Simulation summary

Formula & Symmetry & System & Functional & Remark & Result \\
\hline
Si$_3$VW$_4$ & #140 & (100)-oriented surface, 9.6-Å-thick slab & MS-PBEl & doubtful: it includes the strain energy of another functional's geometry & E$_{surf}$ 3.12 J/m^2 \\
NNiOPr & #47 & - & r²SCAN & - & net magnetic moment μ 0.43 Bohr magnetons per atom \\
CoIr$_3$ & #187 & (11-20)-oriented surface, 4.0-Å-thick slab & GGA-PBEsol & - & average DOS within approximately ±0.2 eV of the Fermi level 1.757 states/eV per atom; spin polarisation near the Fermi level -19.51 %; largest atomic spin magnetic moment 1.890 μ_B \\
LaAuIn5 & P4/mmm & neutral In-on-La antisite, 28-atom cell & HSE12s & - & average DOS within approximately ±0.4 eV of the Fermi level 0.388 states/eV per atom \\
half-Heusler BiPdYb & - & (110)-oriented surface, 4.7-Å-thick slab & BLYP & - & WF 3.40 eV \\
Rb2NaHgF6 & I4/m & (100) surface, 12.3 Å film & GGA-PBEsol & - & E$_{surf}$ 0.31 J/m^2 \\
Co$_3$VZr$_2$ & #166 & - & GGA-PBEsol & - & formation enthalpy -0.37 eV per atom \\
Al$_2$AsGa$_4$Sb$_5$ & #5 & (100)-oriented surface, 19.2-Å-thick slab & PET-OMAD-S (machine-learned potential) & - & E$_{surf}$ 0.56 J/m^2 \\
CuGaOS & #14 & - & GGA-PBEsol & - & lowest optical phonon frequency at Γ (imaginary shown as negative) -54.06 1/cm \\
Ca$_3$Cu$_7$Ga$_2$ & #12 & neutral vacancy on the calcium sublattice (20-fold site), 36-atom supercell, elemental reference states & r²SCAN & - & formation enthalpy 1.53 eV \\
NaSrBi & - & (10-10) film, about 7 Å thick (on the ordered crystal's own axes), with Ca for the outermost Sr & HISS+SOC & - & conduction band minimum below the vacuum level 3.09 eV \\
O$_6$Pd$_3$Zn & #65 & neutral vacancy on the palladium sublattice (4-fold site), 40-site supercell & r²SCAN50 & - & calculated HOMO-LUMO gap 3.404 eV; total spin moment per cell 2 μ_B; largest atomic spin magnetic moment 0.597 μ_B \\